[r2SCAN+rVV10] SrLaCuTeSe₂ [Cmcm]: formation energy = -1.69 eV per atom
[DFT-r2SCAN] MgV3O9 [C2/c]: shear modulus = 17.7 GPa, Young's modulus = 43.7 GPa, Poisson ratio = 0.24, density = 2.58 g/cm³, hydrostatic bulk modulus = 26.9 GPa, universal anisotropy index = 0.86
[DFT-r2SCAN] Y4PdPt3 [Pmm2]: reflectance (450 nm) = 48 %, reflectance (550 nm) = 45 %, reflectance (633 nm) = 46 %, reflectance (650 nm) = 48 %
[DFT-r2SCAN] Ca₂NiGe₃ [Fmmm]: states at the Fermi level = 0.39 per eV per atom